Relaxed structures from a DFT study of interstitial O near the interface of amorphous Al2O3 on amorphous InGaZn4O7

They can include metastable forms and reference structures, such as a clean host or a free molecule. Learned potentials proposed many of the starting structures, and made any amorphous part.

A periodic cell (Al52Ga11In11O156Zn44, charge +2), relaxed in r2SCAN:
274
Lattice="11 0 0 0 11 0 0 0 25.5228" pbc="T T T"
O 2.184 0.309 0.042
Al 3.622 1.345 0.055
Zn 3.572 4.363 0.061
Zn 0.558 1.33 0.178
O 5.516 3.879 0.172
O 8.572 7.764 0.191
Zn 2.346 6.885 0.251
Al 10.684 4.588 0.352
Zn 10.542 7.908 0.443
Zn 5.098 8.65 0.38
Ga 6.656 0.51 0.501
O 7.008 9.738 0.586
In 7.567 5.84 0.657
O 3.209 8.804 0.777
Zn 8.624 2.332 1.398
O 2.999 5.597 1.452
O 6.018 7.217 1.455
O 3.958 1.882 1.714
O 10.429 1.579 1.827
O 6.885 1.377 2.112
O 7.765 4.01 2.061
O 0.833 7.629 2.128
In 7.75 8.478 2.127
O 10.845 4.49 2.152
In 5.716 3.206 2.257
Zn 4.462 6.53 2.381
Zn 1.341 5.747 2.552
O 8.695 6.639 2.614
Zn 2.353 8.878 2.58
Zn 10.698 10.912 2.749
Ga 3.047 0.963 3.042
O 9.537 9.389 2.982
O 1.67 10.676 3.041
Zn 0.324 2.795 3.166
O 4.873 4.882 3.329
Zn 10.459 7.684 3.542
In 8.942 4.835 3.638
O 3.795 7.923 3.63
O 6.956 9.632 3.673
Zn 6.318 0.638 3.834
O 2.151 2.427 3.827
O 4.394 10.996 3.845
O 5.528 2.503 4.365
O 1.942 5.5 4.445
Zn 5.261 8.977 4.414
In 3.405 3.88 4.632
Ga 8.668 10.043 4.613
O 10.192 3.384 4.726
O 10.295 0.202 4.787
Zn 5.744 5.769 4.823
O 0.933 8.409 4.896
O 9.936 6.343 5.075
Zn 2.608 7.332 5.08
Zn 1.076 10.368 5.061
O 7.559 5.031 5.282
O 7.695 0.475 5.384
O 6.345 7.395 5.591
Zn 4.289 0.534 5.708
In 0.371 4.864 5.744
O 8.9 8.685 5.841
Zn 9.437 1.598 5.912
Ga 8.133 6.885 5.929
In 6.46 3.255 6.133
O 4.648 4.648 6.08
O 2.423 0.234 6.18
O 5.097 9.773 6.201
In 10.742 8.01 6.619
O 1.813 3.599 6.654
O 3.312 7.759 6.856
Zn 6.665 10.8 6.903
O 5.403 1.474 7.032
Zn 1.496 1.675 6.957
O 8.205 2.505 7.152
Zn 5.353 8.163 7.229
O 0.582 6.207 7.426
Zn 2.755 9.613 7.406
O 10.695 1.503 7.585
O 0.784 9.45 7.625
O 8.719 6.911 7.763
Zn 4.654 5.118 7.947
O 6.264 4.075 8.186
Zn 2.328 6.816 8.218
O 6.71 9.565 8.426
Zn 4.197 1.298 8.536
Zn 9.744 2.931 8.53
Ga 1.95 3.853 8.512
O 5.619 6.749 8.518
Zn 0.057 10.884 8.654
Zn 7.005 2.379 8.761
O 2.505 2.13 8.897
Zn 7.274 5.621 8.864
Zn 10.227 5.788 8.917
O 3.777 10.379 8.898
O 3.111 5.133 9.105
In 8.339 8.49 9.239
O 8.775 4.516 9.332
O 0.359 4.056 9.388
O 9.477 10.194 9.673
O 5.675 1.474 9.882
O 2.369 7.725 9.857
Zn 5.509 10.26 9.882
O 8.598 2.113 10.053
O 10.393 7.203 10.245
O 1.091 0.001 10.328
O 7.521 6.94 10.402
Zn 5.511 7.292 10.391
Ga 8.608 0.452 10.742
In 2.791 9.623 10.689
In 2.144 1.715 11.005
Ga 1.057 7.264 11.032
Ga 8.409 3.727 11.119
Zn 3.452 5.143 11.206
O 4.75 8.877 11.168
O 6.96 10.646 11.171
O 6.584 3.945 11.326
Ga 5.392 2.514 11.377
Zn 0.403 4.395 11.372
O 3.685 3.217 11.484
O 7.48 9.338 11.46
Zn 10.757 9.971 11.454
O 3.514 0.321 11.772
O 9.611 4.954 11.846
Zn 8.963 6.922 11.768
O 4.924 6.184 11.928
O 1.685 5.773 12.019
O 1.228 8.816 12.024
O 0.631 2.629 12.113
O 9.557 0.302 12.301
O 9.611 8.554 12.695
O 8.428 2.648 12.84
Zn 6.443 5.336 12.777
Zn 4.773 7.905 12.969
O 5.641 1.636 13.099
Ga 10.135 1.975 13.151
Zn 8.223 9.687 13.275
Al 4.137 0.525 13.39
O 8.006 6.239 13.598
Zn 0.217 8.516 13.729
Zn 9.67 5.265 13.819
O 3.018 7.537 13.864
Al 2.035 6.062 14.032
Ga 7.103 2.448 14.105
Zn 4.304 3.254 14.066
O 3.176 1.659 14.225
Zn 1.546 2.672 14.152
O 2.715 4.413 14.213
O 0.245 6.612 14.241
O 6.282 8.26 14.188
O 0.224 1.165 14.33
O 6.176 4.088 14.322
O 4.261 9.985 14.314
O 10.481 3.66 14.394
O 7.261 10.602 14.602
O 1.311 9.627 14.867
Al 7.552 7.288 14.992
Al 2.923 8.909 14.963
Al 5.82 9.72 15.252
Al 0.382 10.982 15.547
O 7.8 1.889 15.73
O 9.045 7.819 15.817
O 9.722 10.403 15.929
Al 8.145 0.194 15.993
O 4.357 5.676 16.009
O 1.846 5.999 15.996
O 4.579 3.221 16.134
Al 10.727 3.737 16.12
Al 2.961 4.424 16.144
Al 5.901 4.755 16.069
Al 0.2 6.675 16.076
O 1.478 3.246 16.241
O 6.858 6.334 16.273
O 5.355 0.147 16.534
O 10.084 5.39 16.563
O 3.225 8.394 16.607
O 6.438 8.908 16.723
O 7.391 4.116 16.98
Al 9.73 8.947 16.963
O 0.881 0.554 17.051
Al 4.836 1.764 17.099
O 0.339 8.176 17.055
O 9.841 2.809 17.25
Al 3.527 6.49 17.41
Al 1.613 2.004 17.539
Al 7.949 2.498 17.549
Al 8.505 5.376 17.523
O 7.752 0.072 17.729
Al 6.431 7.469 17.83
Al 1.931 8.639 17.835
O 3.279 1.522 17.923
O 3.07 4.712 17.929
Al 6.1 10.255 17.986
O 6.149 2.325 18.201
O 5.033 6.546 18.44
O 7.79 6.611 18.59
O 2.424 7.181 18.626
O 9.472 9.431 18.658
O 2.208 10.046 18.817
O 1.089 2.946 18.926
O 8.768 1.918 19.14
Al 10.187 3.077 19.117
O 9.171 4.579 19.069
O 5.973 8.825 19.085
Al 3.33 0.341 19.25
O 5.092 0.138 19.318
Al 8.954 0.153 19.262
Al 2.511 4.183 19.502
Al 5.742 3.092 19.72
O 3.938 3.096 20.108
O 6.458 4.684 20.053
O 1.133 5.295 20.069
Al 5.197 5.924 20.091
O 0.728 8.412 20.127
Al 9.997 8.495 20.056
Al 8.198 5.614 20.155
O 10.673 0.261 20.259
Al 2.015 6.959 20.336
Al 1.176 10.144 20.419
O 9.365 6.974 20.477
O 3.57 5.573 20.641
Al 5.033 8.642 20.579
O 7.75 10.795 20.555
O 2.447 0.416 20.787
Al 6.104 0.342 20.865
O 10.53 3.042 20.954
O 3.298 8.34 20.974
O 5.91 2.067 21.151
O 5.848 7.158 21.199
Al 0.563 4.378 21.433
O 9.516 9.182 21.639
Al 10.741 1.437 21.675
O 5.288 9.988 21.665
Al 4.269 2.628 21.853
O 8.361 5.547 22.031
O 2.175 3.776 22.063
O 1.823 6.638 22.144
Al 9.025 7.298 22.192
Al 8.402 10.48 22.228
O 0.951 10.062 22.356
O 9.23 1.127 22.518
Al 3.283 5.34 22.517
Al 2.351 0.316 22.579
Al 2.961 8.082 22.745
O 3.96 1.149 22.778
O 4.711 4.086 22.821
O 1.066 1.61 22.948
O 6.834 0.322 23.002
O 10.783 4.825 22.978
O 7.631 7.934 23.018
Al 5.968 7.225 23.092
O 4.199 6.843 23.171
Al 8.951 4.584 23.347
O 10.422 7.499 23.294
O 7.551 3.384 23.407
Al 10.615 9.315 23.38
Al 5.069 10.571 23.392
Al 7.899 1.663 23.545
O 3.252 9.854 23.502
Al 0.797 6.362 23.657
Al 1.642 3.263 23.78
O 8.965 9.95 23.897
Al 6.039 4.22 24.003
O 2.292 5.106 24.115
O 5.757 8.875 24.102
O 6.52 5.886 24.229
O 1.918 7.88 24.217
Al 7.707 8.891 24.559
O 3.012 2.726 24.768
Al 2.119 9.569 25.024
O 5.05 0.414 25.098
O 0.393 3.166 25.114
O 9.074 4.745 25.134
O 0.295 9.557 25.098
O 8.032 1.481 25.274
O 0.361 6.152 25.446

A periodic cell (Al52Ga11In11O156Zn44), relaxed in r2SCAN:
274
Lattice="11 0 0 0 11 0 0 0 25.5228" pbc="T T T"
Al 3.611 1.353 0.048
Zn 3.548 4.392 0.052
Zn 0.547 1.334 0.208
O 5.502 3.891 0.172
O 8.553 7.754 0.171
Al 10.672 4.58 0.351
Zn 2.24 6.966 0.372
Zn 5.076 8.638 0.378
Ga 6.638 0.502 0.51
Zn 10.506 7.907 0.457
O 6.996 9.732 0.575
In 7.554 5.821 0.67
O 3.193 8.84 0.789
Zn 8.608 2.313 1.422
O 2.974 5.602 1.446
O 5.994 7.204 1.429
O 3.937 1.879 1.705
O 10.414 1.567 1.833
O 6.862 1.374 2.114
O 7.75 3.988 2.068
O 10.836 4.477 2.142
O 0.848 7.614 2.104
In 7.733 8.457 2.12
In 5.688 3.204 2.271
Zn 4.443 6.531 2.385
Zn 1.329 5.713 2.582
O 8.67 6.604 2.563
Zn 2.346 8.907 2.626
Zn 10.714 10.902 2.794
O 9.527 9.377 2.942
O 1.661 10.686 3.033
Ga 3.033 0.962 3.054
Zn 0.319 2.786 3.172
O 4.859 4.889 3.321
In 8.932 4.83 3.646
Zn 10.468 7.704 3.558
O 3.776 7.92 3.622
O 6.933 9.6 3.643
Zn 6.297 0.635 3.841
O 2.149 2.444 3.808
O 4.391 10.989 3.812
O 5.477 2.524 4.372
O 1.935 5.477 4.444
Zn 5.242 8.976 4.435
Ga 8.632 10.038 4.585
O 10.193 3.375 4.715
In 3.414 3.862 4.663
O 10.268 0.185 4.783
Zn 5.73 5.767 4.827
O 0.896 8.384 4.876
O 9.938 6.307 5.041
Zn 2.579 7.316 5.074
Zn 0.989 10.33 5.237
O 7.657 0.459 5.344
O 7.551 5.031 5.278
O 6.344 7.401 5.559
Zn 4.293 0.55 5.683
In 0.367 4.847 5.755
O 8.915 8.649 5.755
Zn 9.432 1.597 5.905
Ga 8.119 6.886 5.922
O 4.635 4.68 6.091
O 2.437 0.275 6.153
In 6.451 3.255 6.16
O 5.05 9.78 6.207
In 10.713 7.979 6.645
O 1.837 3.61 6.66
O 3.266 7.749 6.819
Zn 6.646 10.812 6.897
O 5.396 1.482 7.011
Zn 1.525 1.682 6.997
O 8.206 2.489 7.133
Zn 5.365 8.158 7.223
O 0.58 6.19 7.429
O 0.765 9.556 7.436
Zn 2.827 9.622 7.362
O 10.719 1.516 7.585
O 8.755 6.956 7.742
Zn 4.699 5.162 7.967
O 6.271 4.084 8.172
Zn 2.36 6.807 8.206
O 6.763 9.604 8.402
Zn 4.225 1.288 8.536
Zn 9.743 2.92 8.515
Ga 1.987 3.871 8.52
O 5.605 6.798 8.54
Zn 0.066 10.879 8.645
Zn 7.025 2.403 8.773
Zn 7.323 5.635 8.818
O 2.536 2.144 8.897
Zn 10.255 5.774 8.948
O 3.778 10.389 8.893
O 3.14 5.151 9.125
O 8.829 4.495 9.316
In 8.297 8.508 9.306
O 0.421 4.062 9.423
O 9.513 10.187 9.679
O 2.309 7.773 9.806
O 5.66 1.534 9.868
Zn 5.535 10.207 9.867
O 8.625 2.109 10.058
O 1.106 -0.001 10.312
O 10.417 7.201 10.254
O 7.553 6.894 10.433
Zn 5.573 7.281 10.42
Ga 8.604 0.44 10.742
In 2.807 9.634 10.68
In 2.151 1.717 10.987
Ga 1.075 7.277 11.041
Ga 8.444 3.739 11.088
Zn 3.48 5.148 11.207
O 4.725 8.852 11.178
O 6.938 10.747 11.155
O 6.622 3.94 11.345
Ga 5.408 2.528 11.372
Zn 0.439 4.4 11.384
O 7.447 9.356 11.362
Zn 10.754 9.948 11.449
O 3.696 3.225 11.533
O 3.503 0.333 11.787
Zn 8.996 6.923 11.77
O 9.643 4.952 11.852
O 1.714 5.791 12.038
O 4.94 6.166 11.96
O 1.249 8.824 12.036
O 0.664 2.63 12.134
O 9.594 0.309 12.28
O 9.605 8.546 12.72
Zn 6.479 5.337 12.77
O 8.457 2.661 12.859
Zn 4.775 7.907 12.952
O 5.636 1.657 13.114
Ga 10.149 1.945 13.124
Zn 8.105 9.61 13.203
Al 4.134 0.542 13.394
O 8.027 6.224 13.628
Zn 0.206 8.526 13.734
Zn 9.695 5.267 13.814
O 3.039 7.542 13.886
Zn 4.306 3.264 14.03
Al 2.054 6.072 14.034
Ga 7.117 2.45 14.096
Zn 1.547 2.683 14.146
O 2.722 4.423 14.236
O 6.311 8.267 14.173
O 3.177 1.664 14.255
O 6.189 4.088 14.326
O 0.276 6.612 14.271
O 4.268 9.995 14.315
O 0.212 1.188 14.36
O 10.523 3.686 14.404
O 7.263 10.598 14.597
O 1.315 9.636 14.874
Al 7.568 7.286 14.994
Al 2.927 8.924 14.962
Al 5.824 9.724 15.242
Al 0.39 10.991 15.555
O 7.8 1.883 15.738
O 9.033 7.822 15.854
O 9.733 10.408 15.947
Al 8.152 0.185 15.979
O 4.375 5.675 16.017
O 1.889 6.019 16.04
O 4.588 3.221 16.13
Al 10.744 3.748 16.125
Al 5.909 4.753 16.057
Al 0.237 6.673 16.095
Al 2.987 4.411 16.154
O 1.49 3.253 16.26
O 6.871 6.335 16.281
O 5.352 0.151 16.537
O 10.108 5.402 16.593
O 3.233 8.42 16.61
O 6.399 8.9 16.72
O 7.397 4.12 16.98
Al 9.743 8.951 16.968
O 0.898 0.546 17.061
Al 4.837 1.766 17.091
O 0.35 8.183 17.066
O 9.847 2.821 17.25
Al 3.506 6.476 17.401
Al 1.616 2.001 17.539
Al 7.955 2.503 17.534
Al 8.505 5.39 17.515
O 7.752 0.044 17.723
Al 6.421 7.465 17.824
Al 1.946 8.652 17.829
O 3.286 1.525 17.931
O 3.091 4.698 17.943
Al 6.092 10.249 17.977
O 6.154 2.32 18.199
O 5.017 6.563 18.444
O 7.776 6.607 18.6
O 2.42 7.189 18.627
O 9.481 9.427 18.667
O 2.216 10.039 18.839
O 1.088 2.937 18.934
O 8.77 1.908 19.125
Al 10.184 3.076 19.108
O 9.163 4.577 19.072
O 5.987 8.829 19.092
O 5.089 0.133 19.321
Al 8.949 0.144 19.25
Al 3.328 0.344 19.255
Al 2.508 4.178 19.5
Al 5.734 3.085 19.715
O 3.935 3.085 20.114
O 6.446 4.678 20.051
O 1.128 5.296 20.068
Al 5.187 5.921 20.082
O 0.728 8.41 20.15
Al 10.001 8.492 20.063
Al 8.189 5.614 20.151
O 10.673 0.257 20.265
Al 2.016 6.959 20.336
Al 1.178 10.143 20.425
O 9.363 6.971 20.477
O 3.564 5.567 20.641
Al 5.035 8.636 20.576
O 7.753 10.797 20.556
O 2.446 0.417 20.796
Al 6.102 0.335 20.858
O 10.517 3.04 20.949
O 3.304 8.332 20.983
O 5.911 2.059 21.148
O 5.846 7.149 21.194
Al 0.553 4.375 21.428
O 9.513 9.181 21.641
Al 10.735 1.437 21.672
O 5.291 9.982 21.664
Al 4.27 2.619 21.852
O 2.166 3.77 22.049
O 8.353 5.544 22.028
O 1.823 6.638 22.146
Al 9.023 7.293 22.193
Al 8.4 10.479 22.229
O 0.944 10.065 22.367
O 9.226 1.126 22.524
Al 3.273 5.33 22.513
Al 2.344 0.317 22.588
O 3.959 1.142 22.778
O 4.706 4.077 22.818
Al 2.966 8.066 22.756
O 1.06 1.615 22.937
O 6.832 0.315 23.005
O 10.77 4.819 22.972
O 7.624 7.937 23.006
Al 5.967 7.213 23.087
O 4.202 6.822 23.167
Al 8.939 4.581 23.347
O 10.426 7.493 23.286
O 7.54 3.375 23.403
Al 10.611 9.307 23.384
Al 5.063 10.563 23.391
O 3.25 9.844 23.495
Al 7.893 1.656 23.555
Al 0.808 6.357 23.668
Al 1.634 3.263 23.775
O 8.96 9.945 23.897
Al 6.028 4.215 24.006
O 2.268 5.091 24.098
O 5.745 8.863 24.096
O 6.529 5.877 24.214
O 1.929 7.865 24.233
Al 7.693 8.888 24.555
O 3.015 2.738 24.757
Al 2.111 9.57 25.018
O 5.038 0.413 25.092
O 0.387 3.161 25.111
O 9.062 4.731 25.131
O 0.289 9.539 25.098
O 8.016 1.475 25.281
O 0.333 6.149 25.439
O 2.167 0.323 25.509

A periodic cell (Al52Ga11In11O156Zn44, charge -1, net moment 1 μB), relaxed in r2SCAN:
274
Lattice="11 0 0 0 11 0 0 0 25.5228" pbc="T T T"
Al 3.598 1.34 0.044
Zn 3.514 4.387 0.078
Zn 0.54 1.338 0.21
O 5.478 3.91 0.2
O 8.534 7.725 0.159
Al 10.662 4.569 0.378
Zn 2.181 6.964 0.44
Zn 5.057 8.6 0.372
Ga 6.63 0.483 0.488
Zn 10.482 7.887 0.482
O 6.988 9.712 0.56
In 7.523 5.779 0.684
O 3.182 8.835 0.812
Zn 8.571 2.297 1.435
O 5.951 7.17 1.436
O 2.937 5.581 1.486
O 3.901 1.879 1.702
O 10.398 1.563 1.821
O 6.816 1.366 2.075
O 7.709 3.966 2.079
O 0.853 7.583 2.138
In 7.723 8.418 2.098
O 10.824 4.461 2.167
In 5.644 3.208 2.326
Zn 4.419 6.494 2.431
O 8.621 6.554 2.537
Zn 1.319 5.673 2.688
Zn 2.363 8.886 2.663
Zn 10.698 10.885 2.74
O 9.538 9.335 2.893
O 1.658 10.684 3.009
Ga 3.014 0.985 3.062
Zn 0.282 2.766 3.217
O 4.764 4.871 3.428
Zn 10.484 7.697 3.602
O 6.931 9.559 3.606
In 8.899 4.808 3.659
O 3.764 7.889 3.684
Zn 6.274 0.61 3.795
O 4.356 10.972 3.807
O 2.126 2.437 3.858
O 5.531 2.485 4.362
Zn 5.281 8.915 4.432
Ga 8.651 10.04 4.523
O 1.811 5.476 4.575
O 10.302 0.169 4.728
O 10.098 3.307 4.71
In 3.277 3.908 4.83
Zn 5.699 5.74 4.904
O 0.921 8.418 4.895
O 9.877 6.333 5.043
Zn 1.036 10.371 5.113
O 7.718 0.514 5.153
Zn 2.546 7.29 5.162
O 7.51 4.991 5.284
O 6.337 7.39 5.605
Zn 4.274 0.514 5.668
O 8.935 8.685 5.724
Zn 9.411 1.613 5.867
Ga 8.136 6.915 5.916
In 0.117 4.779 6.005
O 5.271 9.889 6.125
O 2.424 0.213 6.169
In 6.457 3.209 6.17
O 4.674 4.603 6.199
O 1.843 3.612 6.681
In 10.722 8.037 6.655
O 3.393 7.881 6.839
Zn 6.793 0.153 6.92
O 5.188 1.58 6.971
Zn 1.559 1.678 6.988
O 7.883 1.963 7.214
Zn 5.418 8.363 7.266
O 0.797 6.369 7.387
O 10.716 1.483 7.469
Zn 2.707 9.651 7.475
O 9.695 4.5 7.571
O 0.754 9.515 7.593
O 8.701 7.122 7.767
Zn 4.859 5.141 8.052
O 6.579 4.224 8.224
Zn 2.527 6.848 8.234
O 6.668 9.692 8.308
Ga 2.071 3.862 8.543
O 5.597 6.898 8.5
Zn 4.231 1.208 8.581
Zn 9.966 2.896 8.572
Zn 0.023 10.943 8.634
Zn 7.464 5.846 8.732
Zn 10.432 5.765 8.819
O 2.546 2.107 8.878
Zn 7.067 2.478 8.925
O 3.821 10.314 8.938
O 3.255 5.117 9.131
In 8.218 8.713 9.322
O 0.534 4.024 9.524
O 9.472 10.33 9.656
O 5.71 1.389 9.884
O 2.445 7.688 9.911
O 8.779 2.265 10.031
Zn 5.624 10.239 10.028
O 1.137 0.009 10.263
O 10.496 7.002 10.265
O 7.555 7.012 10.361
Zn 5.499 7.261 10.401
In 2.802 9.612 10.715
Ga 8.393 0.515 10.898
In 2.164 1.715 10.98
Ga 1.129 7.204 11.074
O 7.302 10.007 11.062
O 4.763 8.858 11.24
O 6.551 3.966 11.303
Zn 3.497 5.01 11.291
Zn 10.696 9.944 11.289
Zn 0.342 4.39 11.444
Ga 5.531 2.324 11.509
O 3.777 3.095 11.503
Ga 8.277 3.358 11.528
O 9.454 4.822 11.615
Zn 9.002 6.854 11.709
O 3.413 0.279 11.878
O 4.915 6.159 11.935
O 1.142 8.814 11.972
O 7.312 1.635 12.05
O 1.703 5.71 12.082
O 9.697 0.349 12.213
O 0.694 2.616 12.179
O 9.387 8.616 12.544
Zn 6.407 5.282 12.785
Zn 7.705 9.515 12.943
Zn 4.691 7.851 12.98
Ga 10.239 1.818 13.094
O 5.337 1.616 13.414
O 8.806 3.002 13.399
Al 3.897 0.507 13.534
O 8.021 6.195 13.568
Zn 10.99 8.658 13.647
Zn 9.468 4.963 13.731
O 2.991 7.513 13.875
Ga 7.117 2.233 14.028
Al 1.959 6.041 14.042
O 6.349 8.307 14.05
Zn 4.272 3.16 14.104
Zn 1.5 2.84 14.161
O 2.826 4.447 14.24
O 6.243 4.002 14.302
O 0.31 6.87 14.262
O 2.914 1.59 14.402
O 4.183 9.943 14.355
O 0.014 4.231 14.452
O 0.045 1.451 14.621
O 7.221 10.611 14.55
O 1.246 9.746 14.766
Al 7.585 7.296 14.928
Al 2.802 8.898 14.938
Al 5.77 9.752 15.214
Al 0.382 0.073 15.581
O 7.762 1.829 15.776
O 8.98 7.909 15.818
Al 8.118 0.133 15.966
Al 5.935 4.748 15.994
O 4.385 5.678 16.036
O 1.843 5.976 16.028
Al 0.23 6.753 16.03
O 9.736 10.449 15.96
O 4.601 3.219 16.147
Al 10.898 3.942 16.166
Al 3.025 4.416 16.166
O 6.834 6.363 16.192
O 1.567 3.273 16.328
O 5.333 0.154 16.528
O 3.14 8.403 16.583
O 10.128 5.534 16.673
O 6.249 8.859 16.67
O 7.414 4.162 16.956
O 0.339 8.232 17.044
Al 9.732 8.982 16.953
O 0.912 0.528 17.119
Al 4.864 1.767 17.106
O 9.885 2.989 17.188
Al 3.49 6.484 17.405
Al 1.647 1.992 17.547
Al 8.003 2.554 17.453
Al 8.562 5.367 17.553
O 7.725 10.892 17.707
Al 6.404 7.428 17.764
Al 1.912 8.652 17.841
Al 6.052 10.201 17.948
O 3.312 1.522 17.955
O 3.107 4.716 17.966
O 6.195 2.32 18.199
O 5 6.572 18.447
O 7.757 6.581 18.569
O 2.4 7.189 18.634
O 9.508 9.405 18.672
O 1.104 2.925 18.948
O 2.222 10.018 18.866
O 8.846 1.846 18.97
Al 10.209 3.07 19.072
O 9.139 4.545 19.116
O 6.001 8.803 19.082
Al 8.936 0.097 19.203
O 5.085 0.109 19.311
Al 3.325 0.331 19.265
Al 2.509 4.177 19.508
Al 5.739 3.076 19.706
O 3.943 3.079 20.122
O 6.432 4.674 20.057
O 1.115 5.289 20.075
Al 5.17 5.914 20.073
Al 10.001 8.476 20.069
Al 8.155 5.607 20.158
O 0.726 8.394 20.173
O 10.675 0.233 20.28
Al 2.012 6.949 20.344
Al 1.175 10.13 20.44
O 9.329 6.966 20.47
O 3.553 5.556 20.647
Al 5.043 8.618 20.563
O 7.768 10.812 20.55
Al 6.106 0.315 20.829
O 2.446 0.404 20.811
O 10.502 3.017 20.929
O 3.313 8.313 20.992
O 5.92 2.039 21.137
O 5.846 7.13 21.192
Al 0.532 4.355 21.423
O 9.505 9.164 21.645
Al 10.731 1.424 21.665
O 5.303 9.968 21.654
Al 4.286 2.598 21.851
O 2.148 3.765 22.047
O 8.346 5.533 22.036
O 1.82 6.631 22.156
Al 9.016 7.28 22.194
Al 8.406 10.475 22.226
O 0.942 10.049 22.389
O 9.224 1.123 22.528
Al 3.262 5.311 22.517
Al 2.338 0.305 22.603
O 3.961 1.126 22.778
O 4.698 4.055 22.823
Al 2.969 8.045 22.767
O 1.052 1.608 22.938
O 6.835 0.296 23.013
O 10.756 4.799 22.973
O 7.616 7.924 23.003
Al 5.962 7.192 23.083
O 4.201 6.795 23.168
O 10.425 7.474 23.283
O 7.521 3.363 23.416
Al 8.925 4.573 23.362
Al 10.608 9.286 23.396
Al 5.061 10.546 23.383
O 3.25 9.823 23.498
Al 7.888 1.645 23.557
Al 0.808 6.341 23.681
Al 1.626 3.257 23.775
O 8.96 9.928 23.897
Al 6.006 4.203 24.025
O 2.255 5.076 24.103
O 5.731 8.841 24.092
O 6.529 5.859 24.213
O 1.94 7.838 24.257
Al 7.685 8.872 24.549
O 3.012 2.73 24.752
Al 2.106 9.548 25.026
O 5.024 0.399 25.084
O 0.389 3.163 25.12
O 9.053 4.707 25.147
O 0.282 9.502 25.115
O 8.023 1.453 25.277
O 0.313 6.138 25.448
O 2.15 0.312 25.482
